DFT results

- C27H28AsI2PPd in P1: r²SCAN+rVV10 field gradient Vzz (As) -9.81 ×10²¹ V/m², field gradient's asymmetry (As) 0.60, quadrupole coupling size (As) 73.8 MHz, highest NQR line (As) 39.1 MHz, field gradient Vzz (P) -5.28 ×10²¹ V/m², field gradient's asymmetry (P) 0.10
- triclinic Ge14Si15P3 in P1, #1: r2SCAN mean Bader basin volume (Ge) 22.3 Å³, mean Bader basin volume (Si) 18.8 Å³, mean Bader basin volume (P) 25.6 Å³
- orthorhombic Al9Ni2Y3 in Immm, #71: r2SCAN mean Bader charge (Y) 1.53 e, mean Bader charge (Ni) -2.23 e, mean Bader charge (Al) -0.01 e
- orthorhombic CuTiP in Pnma, #62: r2SCAN volume 13.0 Å³/atom